Calculated properties

compound  system  method  remark  result
F absorbed interstitially below the stepped Rh(211) surface  F: 1.4 at./nm², strongest-binding site 2.15–4.3 Å deep  rev-vdW-DF2  this method missed its lab check on pure metals; metastable, as a structure with a displaced host atom lies lower  ΔE_abs = E(host + F) + ½ E(H2, gas) − E(host) − E(HF, gas) 5.04 eV; E_rel with respect to F_ads 5.58 eV
interstitial S atom in the subsurface layers of the Si/Ti-terminated TiSi(210) slab  axes b < c < a, 1.0 S atoms/nm², most stable site up to 2.15 Å deep  r2SCAN+rVV10 on rescaled rev-vdW-DF2 geometries  the same calculation in rev-vdW-DF2 missed its lab check on pure metals; metastable, as a structure with a displaced host atom lies over 1 eV lower  E_abs (S reference: H2S(g) − H2(g), exothermic if < 0) 1.93 eV; E_rel with respect to S_ads 3.96 eV
subsurface hydrogen occupying an interstitial position in Mo(110)  H: 1.8 at./nm², strongest-binding site 2.15–4.3 Å deep  RPBE on rescaled rev-vdW-DF2 geometries  -  reaction energy ΔE for 1/2 H2(g) → absorbed H (ΔE < 0 exothermic) 0.73 eV
interstitial B atom in the subsurface layers of the Co/Si-terminated CoSi2(110) slab  B: 1.2 at./nm², strongest-binding site 2.15–4.3 Å deep  rev-vdW-DF2  this method missed its lab check on pure metals  B absorption energy E_abs referenced to gas-phase BH3 − 3/2 H2 (negative values are exothermic) 0.54 eV; E_rel with respect to B_ads 0.75 eV
subsurface B interstitial in tetragonal MoSi2(110), Mo/Si-terminated  areal boron concentration 1.9 nm⁻², lowest-energy configuration with the atom in the first 2.15 Å below the surface  RPBE on rescaled rev-vdW-DF2 geometries  the same calculation in rev-vdW-DF2 missed its lab check on pure metals; metastable, as a structure with a displaced host atom lies lower  B absorption energy E_abs referenced to gas-phase BH3 − 3/2 H2 (negative values are exothermic) -0.04 eV; E_rel with respect to B_ads 0.10 eV
subsurface C interstitial in N-terminated ε-TaN(10-11)  areal carbon concentration 1.2 nm⁻², lowest-energy configuration with the atom in the first 2.15 Å below the surface  r2SCAN+rVV10 on rescaled rev-vdW-DF2 geometries  the same calculation in rev-vdW-DF2 missed its lab check on pure metals; a host atom moved far off its site; metastable, as a structure with a displaced host atom lies lower  absorption energy E_abs (C from gaseous CH4 minus 2 H2, negative values exothermic) 2.62 eV; E_rel with respect to C_ads 0.72 eV
subsurface nitrogen occupying an interstitial position in Cu(110)  N: 1.8 at./nm², strongest-binding site 2.15–4.3 Å deep  rev-vdW-DF2  this method missed its lab check on pure metals  N absorption energy E_abs referenced to gas-phase NH3 − 3/2 H2 (negative values are exothermic) 2.77 eV; E_rel with respect to N_ads 1.00 eV
subsurface nitrogen occupying an interstitial position in W(100)  N: 1.2 at./nm², strongest-binding site 2.15–4.3 Å deep  RPBE on rescaled rev-vdW-DF2 geometries  the same calculation in rev-vdW-DF2 missed its lab check on pure metals  N absorption energy E_abs referenced to gas-phase NH3 − 3/2 H2 (negative values are exothermic) 2.27 eV; E_rel with respect to N_ads 3.09 eV
subsurface interstitial P under the Si-terminated Mo3Si(110) surface  1.5 P atoms/nm², most stable site up to 2.15 Å deep  rev-vdW-DF2  this method missed its lab check on pure metals; a host atom moved far off its site; metastable, as a structure with a displaced host atom lies lower  P absorption energy E_abs referenced to gas-phase PH3 − 3/2 H2 (negative values are exothermic) 1.54 eV; E_rel with respect to P_ads 2.89 eV
subsurface interstitial B under the Al/Rh-terminated RhAl(110) surface  1.3 B atoms/nm², most stable site up to 2.15 Å deep  RPBE on rescaled rev-vdW-DF2 geometries  the same calculation in rev-vdW-DF2 missed its lab check on pure metals  B absorption energy E_abs referenced to gas-phase BH3 − 3/2 H2 (negative values are exothermic) 0.67 eV; E_rel with respect to B_ads 0.81 eV
P absorbed interstitially just under the Si-terminated (112) surface of WSi2 (tetragonal)  P: 1.2 at./nm², strongest-binding site 2.15–4.3 Å deep  r2SCAN+rVV10 on rescaled rev-vdW-DF2 geometries  the same calculation in rev-vdW-DF2 missed its lab check on pure metals; metastable, as a structure with a displaced host atom lies over 1 eV lower  P absorption energy E_abs referenced to gas-phase PH3 − 3/2 H2 (negative values are exothermic) 6.05 eV; E_rel with respect to P_ads 7.08 eV
B in a subsurface interstitial site below the Ni-terminated (100) face of Ni2Si in the δ phase  lattice setting b < a < c, 1.9 × 10¹⁴ B atoms/cm², most stable site at depth ≤ 2.15 Å  RPBE on rescaled rev-vdW-DF2 geometries  the same calculation in rev-vdW-DF2 missed its lab check on pure metals; the clean slab may be magnetic  B absorption energy E_abs referenced to gas-phase BH3 − 3/2 H2 (negative values are exothermic) -0.70 eV